Simulation summary

Task: estimate the r²SCAN+rVV10 result for Ta(NtBu)(NEt2)3 adsorbed on β-Si3N4(0001) with 6.0 F and 6.0 NH per nm² (coverage 0.67 per nm², intact).
Answer: d_min(H_ads···F_surf), nonbonded 2.36 Å and largest change in Ta-N bond length on adsorption 0.011 Å

Q: What does r²SCAN+rVV10 give for HI adsorbed on fluorinated α-Al2O3(0001), with 15.3 bridging F per nm² (coverage 0.73 per nm², intact)?
A: The d_min(H_ads···F_surf), nonbonded is 2.48 Å and the largest change in I-H bond length on adsorption is 0.000 Å.